Simulation summary

Calculations on Ni3Sn in Pmmn with PBE yield a volumetric mass density of 9.41 g/cm3, a decomposition energy (negative if stable) of 9 meV per atom, an atomization energy per atom of 4.53 eV atom⁻¹ and a density of states at the Fermi level of 0.62 per eV per atom.